titanium monosilicide (TiSi) [Pnma], Si excess of 0.2 at.% by r2SCAN + transition-state theory with r2SCAN vibrations (remark: this method missed its lab check on diffusion in compounds; leaves out a mechanism that could be faster; a lower path may exist) => activation energy for net-transport (non-tracer) diffusion of Ti along the c axis at 300 °C 2.93 eV, base-10 logarithm of the net-transport diffusion coefficient of titanium along [001], as distinct from its tracer value, in cm²/s at 100 °C -44.3, base-10 logarithm of the net-transport diffusion coefficient of titanium along [001], as distinct from its tracer value, in cm²/s at 300 °C -30.5, base-10 logarithm of the net-transport diffusion coefficient of titanium along [001], as distinct from its tracer value, in cm²/s at 400 °C -26.7, pre-exponential factor of the net-transport (non-tracer) diffusion coefficient of Ti along the c axis 2e-05 cm²/s, ΔV* for Ti diffusion ∥ c (net transport, not tracer) 1.46 atomic volumes